Simulation summary

Crystal  Space group  Case  Theory  Remark  Result
amorphous In-Ga-Zn oxide (In:Ga:Zn = 2:1:1)  -  In atom (with a share of the trapped electrons; neighbours O at 2.06, 2.08 and 2.18 Å; nearest metal In at 2.81 Å; 1.26 Å from the defect) at an O vacancy (charge 0; the missing O was bonded to 2 In and 2 Zn; nearest metals In at 1.3 Å, In at 1.8 Å, Zn at 2.3 Å, Zn at 2.7 Å and Ga at 3.5 Å)  r²SCAN  a learned potential made the glass; includes a lasting rearrangement of the glass  Δn_s in the atomic sphere relative to the same atom without the defect 0.14
Σ59 (553)[1-10] symmetric tilt grain boundary in rock-salt TiC  -  -  r²SCAN  -  distance from the centre of the largest interstitial void to the nearest atomic nucleus 2.15 angstrom
freestanding (101)-oriented Hf0.5Zr0.5O2 thin film 8 cation layers thick, cut from the ferroelectric orthorhombic Pca2_1 phase  -  polarized along c, alternating planes of hafnium and zirconium, 1 oxygen per 37 Å² of each face exchanged for 2 fluorine apiece  HSE06 on r²SCAN+rVV10 geometries  this method missed its lab check; it may have no barrier to the lower form; only metastable; the k-mesh can miss a band edge  ionisation energy I from bulk E_v at the surface with positive bound charge 8.24 eV; ionisation potential from the bulk valence band maximum at the negatively polarised face 10.23 eV
a-InGaZnO (In:Ga:Zn = 1:2:1)  -  O atom (neighbours Ga at 1.84 Å (which has 4 O), Ga at 1.93 Å (5 O), In at 2.10 Å (5 O), Zn at 2.30 Å (5 O)), melt-quench model no. 1, without defects, 1 eV smearing, energy calibration from the experimental ZnO peak position  r²SCAN with a full core hole  not checked against measurements; a learned potential made the glass  O K-edge absorption intensity at the top of peak 1 of 2 (as a cross section) 1.28 Mb; O K-edge XAS peak cross-section (peak 2 of 2) 1.13 Mb
one Mo adatom on free-standing graphene with a V2(H)4 divacancy, i.e. one H bonded to each of the 4 rim atoms  -  -  HSE06+rVV10 on r²SCAN+rVV10 geometries  not checked against measurements; a trap on the path costs more to leave  out-of-plane migration barrier through the layer from the landing site 2.37 eV
monoclinic HfO2  P2_1/c  Bi(Hf) defect, spin-polarized, total moment 0 μB at charge state +1 and 1 μB at charge state 0  DD-r²SCAN  one charge is never the lowest (negative U); the host also self-traps holes; such values missed their lab check  photon energy of vertical emission on hole capture at charge 0, if radiative 1.46 eV; E_opt (vertical), hole photoionization to the valence band from charge +1 3.78 eV
zinc-blende GaAs  F-43m  Ca on Ga's site  DD-RSH-CAM  a lower state may be missing; spin-orbit coupling matters here, and is left out; may be too deep; a less sure level; this method missed its lab check  (+1/0) CTL above the VBM 0.12 eV; (+1/0) CTL below the CBM 1.45 eV
Ni3Si  Pm-3m  C at a vacancy trap on the Si sublattice  r²SCAN  not checked against measurements  common logarithm of the vacancy content per matrix atom that puts half of the C in C–vacancy complexes at 100 °C -13.9; common logarithm of the vacancy content per matrix atom that puts half of the C in C–vacancy complexes at 400 °C -8.5; common logarithm of the vacancy content per matrix atom that puts half of the C in C–vacancy complexes at 800 °C -6.1